## adsorbate-free Mo (110) facet, surface Mo atom (bonded to 10 Mo, and to Cl and Ta of the adsorbate; level with the adsorbate-free surface's top heavy atom; one of 2 alike) beside intact adsorbed TaCl5, adsorbed at a surface density of 0.89 × 10¹⁴ per cm²
RPBE ΔSCF on r2SCAN+rVV10 geometries results
remark: its lab check passed, but had no case like this; at best metastable, as a reacted form is lower
Mo 3d5/2 core-level binding energy (CLBE, Fermi-level reference, aligned to one measured peak): 227.53 eV
ΔEB(Mo 3d5/2) relative to the substrate line: -0.36 eV

## SiO2/Si0.75Ge0.25(001) strained to Si, Si dangling bond (backed by two Si and one Ge, a centre of the Pb family) near the interface, 0.9 Å into the Si0.75Ge0.25 from interface 1, total charge 0, reaction: Si-H + HF → Si-F + H2
r2SCAN+rVV10 results
remark: one path at one site in one model; not checked against measurements
forward activation energy: 1.52 eV

## a-InGaZnO4 with OH coverage of 6.9 nm⁻², surface Zn atom (bonded to 3 O, and to Cl of the adsorbate; 3.4 Å below the adsorbate-free surface's top heavy atom) beside intact adsorbed BCl3, adsorbed at a surface density of 0.86 × 10¹⁴ per cm²
HSE06 ΔSCF on r2SCAN+rVV10 geometries results
remark: its lab check passed, but had no case like this; one small patch, and a learned potential made the glass; the surface is metastable, as it has a lower form; its calibration, in a metal, may not carry over; a bond of the surface opens
Zn 2p3/2 XPS binding energy referred to the vacuum level of the surface before adsorption and calibrated to a single measured peak: 1026.47 eV

## zinc-blende GeSi [F-43m], Sr on Si's site, with the pure elements as reservoirs
r2SCAN with HSE06 band edges results
remark: not converged with the cell's size; not checked against measurements
formation energy with the Fermi level at midgap: 2.54 eV
most stable charge state with the Fermi level at midgap: 0.00 e

## hexagonal BN, Cl at an interstitial site
hybrid DFT (HSE06) results
distance between Cl and its nearest neighbor N in the +1 charge state: 2.04 angstrom
distance between Cl and its nearest neighbor B in the 0 charge state: 2.23 angstrom
distance between Cl and its nearest neighbor B in the -1 charge state: 1.87 angstrom

## the gas-phase reaction Al(CH3O)Cl2 → Al(CH3O)Cl + Cl
a collision-limit estimate on CCSD(T)//PBE0-D3(BJ) with Lindemann falloff results
remark: not checked against measurements
log k upper limit (base 10, k in s⁻¹) at 300 °C and 100 Pa N2: -27.4

## gas-phase reaction AlH2(NHtBu) → AlH + tBuNH2
ωB97M-V//PBE0-D3(BJ) results
remark: not checked against measurements
single-step barrier height in enthalpy at 298 K: 286.2 kJ mol⁻¹
GTS − G_reactants at 298 K and 1 bar, single step: 285 kJ mol⁻¹
GTS − G_reactants at 500 K and 1 bar, single step: 284 kJ mol⁻¹
GTS − G_reactants at 700 K and 1 bar, single step: 284 kJ mol⁻¹

## t-HfO2 (101) slab in vacuum (P42/nmc, 6 cation layers), indexed on a 3.6 × 3.6 × 5.2 Å cell, bare, doped with 1 Ce for Hf per 45 Å² cell, dopants in the second cation layer
r2SCAN+rVV10 results
remark: not checked against measurements; the doped film is only metastable
solution energy (taking up fluorite CeO2 and giving off monoclinic HfO2): 0.389 eV per Ce
doping-induced change in the vacuum level difference (dopant-side surface minus opposite surface): 0.00 eV